Simulation summary

Sb₄Sc₅Se (I4/m), uniaxial [100] strain of +1.5% by r²SCAN -> density of states within about 0.2 eV of the Fermi level 0.264 states/eV per atom, energy relative to the unstrained cell 2.087 meV/atom, uniaxial stress, positive in tension 1.838 GPa
BaRhO6I (P312), at 5 GPa by TASK (remark: doubtful) -> hole mass (harmonic mean over directions) 4.576 m_e
Cu₂Se₅W (C2/m) by r²SCAN -> formation energy -0.11 eV/atom
In₂Se₅ (Cc) by MACE-MPA-0+D3(BJ) (machine-learned potential) (remark: without LO-TO splitting) -> highest zone-center phonon 234 cm-1
PdTe₄Ti₂ (C2/m) by GGA-PBEsol -> density of states within about 0.2 eV of the Fermi level 0.731 states/eV per atom
Li₂S₄SnZn (P4̄2c) by WC (remark: doubtful: it includes the strain energy of another functional's geometry) -> formation energy -0.93 eV/atom
ordered Li₃Ba₂Ta₀.₅Nb₀.₅N₄ (C2) by HSE -> calculated smallest direct gap 3.706 eV, median energy of the optical transitions 6.798 eV
BiO₇SbSi₂ (C2) by r²SCAN -> onset of strong absorption (10 per μm) 4.288 eV, reflectance at 589 nm 12.40 %, refractive index at 589 nm 2.087, extinction coefficient at 589 nm 0.000, refractive index at 193 nm 2.113, extinction coefficient at 193 nm 1.197
Ce₂Cl₂Ge (P3̄m1) by LDA (remark: doubtful: it includes the strain energy of another functional's geometry) -> formation energy -1.55 eV/atom
ordered Sn₁.₅Si₁.₅P₄ (Pm) by LDA -> density of states within about 0.4 eV of the Fermi level 0.194 states/eV per atom
ordered Y₂PTe₀.₂₅Se₀.₇₅ (Imm2), under 2 GPa by SCAN -> density of states within about 0.4 eV of the Fermi level 0.347 states/eV per atom
FeMn₃Ni₂ (P4/mmm) by LDA -> magnetic moment 1.87 μB/atom
MgPbSe₃Sn (Imm2) by LDA -> electron effective mass 0.19 m_e
Cl₂Ge₃H₁₀N₂O₄ (P1̄) by rVV10 -> density 2.476 g/cm³, mean distance to the nearest neighbour 1.474 Å, lattice constant a 6.783 Å, lattice constant b 7.627 Å, lattice constant c 10.22 Å, mean distance from the Ge site to its first shell of neighbours 1.528 Å
Ga₂SnTe (I4̄2d) by PET-OMat-S (machine-learned potential) -> shear modulus (Hill average) 19.10 GPa, Young's modulus (Hill average) 48.54 GPa, elastic constant C11 52.05 GPa, elastic constant C12 28.29 GPa, elastic constant C13 25.82 GPa, elastic constant C33 53.57 GPa
Ba₂Cd₂Cu₂Te₅ (P1), under 1.5 GPa by r²SCAN -> calculated band gap 0.93 eV
At₆Cs₂Te (I4/m), at the lattice parameters of Rb₂TeAt₆ by r²SCAN -> electron effective mass 0.28 m_e
boron nitride (P6̄m2), uniaxial [11̄00] strain of +3% by HSE06+BSE -> binding energy of the lowest direct exciton 0.642 eV, energy of the lowest bright exciton 5.010 eV, refractive index at 589 nm with excitons 2.195 [measured: unstrained BN (hexagonal, P63/mmc): exciton binding energy 150 meV, or 0.15 eV (approximate); unstrained BN (phase not stated): refractive index 2.117 (at 589 nm, cation coordination 4, mean if anisotropic)]
Nb (Im-3m), -3% uniaxial strain along [001], other dimensions held by GFN1-xTB (tight binding) -> energy relative to the unstrained cell 6.328 meV/atom, uniaxial stress, positive in tension -4.629 GPa
CuMnPt₁₂Ta₂ (I4/mmm), biaxially strained by +0.5% in the (001) plane by PBEsol+DMFT -> largest lasting moment of a d shell in the paramagnet 4.068 μB, largest instantaneous moment of a d shell 4.151 μB
NbSe₄Y (C2/c), biaxially strained by +0.75% in the (100) plane by r²SCAN -> lattice constant a 8.153 Å, lattice constant b 14.26 Å, lattice constant c 6.487 Å, density 5.483 g/cm³, mean distance to the nearest neighbour 2.580 Å, shortest distance from Se to its first shell of neighbours 2.446 Å
BiCuIn₂ (R3m) by HSE -> density of states within about 0.2 eV of the Fermi level 0.370 states/eV per atom, mean Fermi velocity 10.46 10⁵ m/s
MgCd4Se5 (I-4) by PET-OMAD-S (machine-learned potential) -> bulk modulus 49 GPa
CaNNbO₂ (I4/mcm) by LDA -> volume 11.8 Å³/atom